Calculated properties

At the r2SCAN+rVV10 level, atomic H adsorbed on amorphous SiO2 with 4.1 F per nm² (coverage of 0.69 × 10¹⁴ cm⁻²) (remark: not checked against measurements; distant slab atoms move, so it may depend on the cell's size; one small patch, and a learned potential made the glass; the surface is metastable, as it has a lower form; a bond of the surface opens) shows an adsorption energy E_ads (negative = exothermic) of -0.25 eV and an E(adsorbate/surface) − E(surface) − ½E(H2) of 2.09 eV. According to optB88-vdW//rev-vdW-DF2, SiH2F2 on Si-terminated Mo3Si(110) (remark: the same calculation in rev-vdW-DF2 missed its lab check) has an E_ads (negative if bound) of -1.34 eV and a formation energy w.r.t. HF(g) + SiH4(g) + H2(g) of -3.92 eV. At the rev-vdW-DF2 level, MgCp2 adsorbed on bare NiAl(110) (coverage 1.08 per nm², intact) (remark: the same calculation in r2SCAN+rVV10 missed its lab check; partly dissociated, with a bond stretched by over 18%) shows an adsorption energy E_ads (negative = exothermic) of -0.88 eV. According to HSE06-D3//r2SCAN+rVV10, the TaCl5 adsorption complex on an isolated two-dimensional MoS2 single layer (molecular adsorption, coverage 0.72 nm⁻²) (remark: not checked against measurements) has an adsorption energy E_ads (negative = exothermic) of -0.84 eV. At the r2SCAN+rVV10//rev-vdW-DF2 level, NH3(ads) on Ru(0001) precovered with cyclopentadienyl (Cp) groups at 1.9 per nm² (surface cell area 1.59 nm²) (remark: the same calculation in rev-vdW-DF2 missed its lab check on clean surfaces) shows an E_ads (negative if bound) of -0.93 eV. According to HSE06-D3//r2SCAN+rVV10, SiMe3(NHSiMe3) adsorbed on hydroxylated anatase TiO2(001), with 4.7 terminal OH per nm² (molecular adsorption, coverage 0.78 nm⁻²) (remark: not checked against measurements; the real surface's reconstruction is left out) has an adsorption energy E_ads (negative = exothermic) of -1.15 eV. At the optB88-vdW//rev-vdW-DF2 level, H2 on Mo(110) precovered with 2.3 ethylbenzene molecules per nm² (1.75 nm² cell, PhEt: ethylbenzene) (remark: the same calculation in rev-vdW-DF2 missed its lab check on clean surfaces; it may split as it lands) shows an E_ads (negative if bound) of -0.38 eV. According to optB88-vdW//rev-vdW-DF2, atomic Cl adsorbed on Si-terminated C54-TiSi2(111) precovered with 8.8 Br per nm² (surface cell area 1.36 nm²) (remark: the same calculation in rev-vdW-DF2 missed its lab check on clean surfaces; the surface itself rearranges; an adsorbed state may be short-lived; the layer has a lower arrangement that the search missed; the search may have missed a lower arrangement of the layer; may include a further rebuilding of the surface; the layer is metastable) has an E_ads (negative if bound) of -2.95 eV and a ΔΔE_ads vs. clean surface (positive = weaker binding) of 0.31 eV.